| Compound | Case | Method | Remark | E_t − E_v (+1/0), Ge [eV] |
|---|---|---|---|---|
| interstitial H near the interface of GeO2 on Ge(110) | 1.3 Å into the amorphous GeO2 from interface 2, bonded to 1 O at charge +1, bonded to 1 O at charge -1 | TASK | one site in one model; a metastable level in HSE06; its rebonding leaves an atom further out short of a bond; the H stays a proton, with its electrons on the stack's own atoms; the same calculation in HSE06 missed its lab check | 0.46 |
| oxygen vacancy near the Al2O3/Ge(001) interface | Al2O3 on the top face of Ge(001), site bonded to 3 Al in the amorphous Al2O3, 6.0 Å from interface 1 | r²SCAN | one site in one model; one charge is only metastable; includes a wider rearrangement of the stack; the same calculation in HSE06 missed its lab check | 1.15 |